Calculated properties

WC run on CaO3Zr (Pm-3m, cubic), with the lattice vectors of CaTiO3 finished: electron band mass = 0.44 mₑ
PBEsol run on CdZn4S5 (R3m) finished: electron band mass = 0.16 mₑ
PBEsol run on C4SiTi3 (P-43m, cubic) (remark: doubtful) finished: electron band mass = 0.76 mₑ
r2SCAN run on Bi2CaMg2 (P-3m1, trigonal), under biaxial strain of +1% in the (0001) plane, other dimensions fixed (remark: doubtful) finished: electron band mass = 0.07 mₑ
PBEsol run on monoclinic HfO2 (P21/c) finished: electron band mass = 1.44 mₑ
PBE+D3(BJ) run on Cd3SeTe2 (Imm2) finished: electron band mass = 0.06 mₑ
r2SCAN run on AuF4Sc (Cmmm, orthorhombic) finished: electron band mass = 0.74 mₑ
r2SCAN run on rhodochrosite (MnCO3) (R-3c), -0.5% biaxial strain in the (10-10) plane finished: electron band mass = 1.35 mₑ
PBE run on O4SiTi (C2, monoclinic), +1% (100) biaxial strain finished: electron band mass = 2.20 mₑ
r²SCAN+D3(BJ) run on Mg6S7Zn (R-3m, rhombohedral), [0001] axis strained uniaxially by +2% finished: electron band mass = 0.44 mₑ
PBE run on As2Ga3P (Cm, monoclinic) finished: electron band mass = 0.04 mₑ
PBEsol run on N5Nb3 (Cmcm, orthorhombic) finished: electron band mass = 0.36 mₑ
PBE run on cubic AlBiO3, at p = 5 GPa finished: electron band mass = 0.20 mₑ
r2SCAN run on rock-salt BrNa finished: electron band mass = 0.33 mₑ
PBEsol run on InScN2 (P3m1), -2% uniaxial strain along [1-100] finished: electron band mass = 0.21 mₑ
vdW-DF2 run on B2InN4Y (Cm, monoclinic) finished: electron band mass = 0.47 mₑ